Calculated properties

Task: estimate the r²SCAN+rVV10 result for Ni-doped tetragonal (P42/nmc) ZrO2 with Ni on 6.25% of cation sites and compensating vacancies on 3.12% of O sites (stress-free, Zr30Ni2O62 SQS supercell, one configuration).
Answer: ECN(Ni) 4.9, mean Ni bond length 2.043 Å, ECN(Zr) 6.7, mean Zr bond length 2.150 Å, ECN(O) 3.4 and mean O bond length 2.145 Å

Task: estimate the r²SCAN+rVV10 result for Ni-doped polar orthorhombic Hf0.5Zr0.5O2 (Pca2₁) with Ni on 9.38% of cation sites and charge-compensating vacancies on 4.69% of O sites (stress-free, Zr15Hf14Ni3O61 SQS supercell, one configuration).
Answer: ECN(Ni) 4.9, mean Ni bond length 2.052 Å, ECN(Hf) 6.4, mean Hf bond length 2.114 Å, ECN(Zr) 6.6 and mean Zr bond length 2.139 Å

Q: What does r²SCAN+rVV10 give for Pbcn-phase HfO2 with Ni substituting 3.12% of the cations, compensated by O vacancies at 1.56% of O sites (stress-free, Hf31NiO63 SQS supercell, one configuration)?
A: The ECN(Ni) is 4.9, the mean Ni bond length is 2.023 Å, the ECN(Hf) is 5.8, the mean Hf bond length is 2.077 Å, the ECN(O) is 2.9 and the mean O bond length is 2.076 Å.